Computed values

MgZnS2 (space group R3m) was studied in MACE-MPA-0 (machine-learned potential), where its heat of formation equals -1.10 eV per atom. ZrMoN2 (space group P-3m1) was studied in LDA, where its heat of formation equals -1.26 eV per atom. Within MACE-MPA-0 (machine-learned potential), Sn3Si5 (space group Amm2) is found to have a heat of formation of 0.14 eV per atom. Within PET-OMat-S (machine-learned potential), CSi9 (space group I-4) is found to have a heat of formation of 0.06 eV per atom.